Simulation summary

[r²SCAN+rVV10] Ag(001)/BP(110) interface: spacing = 2.07 Å
[r²SCAN with hybrid band edges] InAlAs2 with an a-Ta0.7Si0.3O1.43N0.61 overlayer (remark: a learned potential made the glass; this method failed its lab check): electron barrier = 0.884 eV, hole barrier = 2.088 eV
[DFT-r2SCAN] ZrPd3–ZnO(0001) interface: interface energy = 0.60 J/m²
[HSE06 with spin–orbit coupling] SiSn (Sn content 3.125%)/SiGe (Ge content 50%) interface, strained to Si0.84375Ge0.15625 (110): electron barrier from the first layer into the second = 0.160 eV, hole barrier from the first layer into the second = -0.387 eV, computed first layer's gap = 1.030 eV, computed second layer's gap = 0.804 eV
[r²SCAN+rVV10 with HSE06 band edges] Pnma Ru2Si(100) on Cmcm MgTi2O5(001) (remark: this method failed a lab check: a barrier's change between two metals on one substrate): electron barrier = 0.85 eV, hole barrier = 3.60 eV
[r²SCAN+rVV10] Si(111) [Fd-3m] covered by Al(111) [Fm-3m]: shortest distance across = 2.50 Å
[r²SCAN+rVV10 with HSE06 band edges] Rh(111) on HfO2(001) (tetragonal zirconia structure): electron barrier = 2.42 eV
[r²SCAN+rVV10] Ge2As2Te5(0001) [P-3m1] covered by Ba2SnO4(001) [I4/mmm]: work of separation = 0.34 J/m², shortest distance across = 3.17 Å, interface dipole = -0.71 eV
[r²SCAN+rVV10] Ba3P14(010) [P21/c] covered by GdVO4(110) [I41/amd]: work of separation = 0.62 J/m², shortest distance across = 2.56 Å, interface dipole = -0.55 eV
[r²SCAN+rVV10] CuInSe2(110) [I-42d] covered by BAs(110) [F-43m]: work of separation = 0.93 J/m², shortest distance across = 2.03 Å, interface dipole = 0.34 eV
[r²SCAN+rVV10 with HSE06 band edges] AlSb(100) [F-43m] on top of BaO2(001) [I4/mmm]: valence offset (film less substrate) = 1.51 eV, conduction offset (film less substrate) = -0.80 eV
[DFT-r2SCAN] Ta2Co–InAlP2(001) interface: interface energy = 0.26 J/m²
[r²SCAN+rVV10 with HSE06 band edges] BAs(110) [F-43m] on top of SrSnO3(001) [Pnma]: valence offset (film less substrate) = 3.73 eV, conduction offset (film less substrate) = 1.91 eV
[DFT-r2SCAN] PdSn–CdTe(001) interface: interface energy = 0.68 J/m²
[r²SCAN+rVV10] Fm-3m MnS(100) on P63/mmc YCuO2(10-10): work of separation = 1.34 J/m², shortest distance across = 2.07 Å, interface dipole = 0.49 eV
[r²SCAN+rVV10 with HSE06 band edges] LaMg2(111) [Fd-3m]/GaN(10-10) [P63mc] contact (remark: this method failed a lab check: a barrier's change between two metals on one substrate): electron barrier = 0.71 eV, hole barrier = 2.49 eV
[r²SCAN+rVV10] RbDyS2(11-20) [R-3m] covered by SiGe(110) [F-43m]: work of separation = 0.97 J/m², shortest distance across = 2.21 Å, interface dipole = 2.15 eV
[r²SCAN+rVV10] Pb(111)/PbF2(110) interface (remark: this method failed a lab check: a work of adhesion's change between two substrates): work of separation = 0.31 J/m², work of adhesion (at most twice the metal's surface energy) = 0.31 J/m², contact angle = 110 degrees
[r²SCAN+rVV10] As2S3(010) [P21/c] covered by Ag3PO4(110) [P-43n]: work of separation = 0.66 J/m², shortest distance across = 2.48 Å, interface dipole = 0.72 eV
[r²SCAN+rVV10] Si(100) [Fd-3m] covered by NbO(100) [Pm-3m] (remark: this method failed a lab check: work of separation): work of separation = 3.16 J/m²
[DFT-r2SCAN] Sb_Si at the SiO2/Si(001) interface, interface model with a dimer, at a coverage of 1.69 × 10¹⁴ atoms cm⁻² (remark: a nearly equal site gives another shift; an idealized interface; this method failed its lab check): segregation energy (from the interior of Si) = -0.03 eV
[r²SCAN with HSE06 band edges] ReB2–AlAs(110) interface (remark: this method failed its lab check): electron barrier = 0.49 eV, hole barrier = 1.50 eV
[r²SCAN+rVV10] Cmcm CrB(010) on C2/m Gd3BiO3(100): shortest distance across = 2.05 Å, interface dipole = 1.75 eV
[DFT-r2SCAN] Na–ZnO(000-1) interface: interface energy = -0.61 J/m²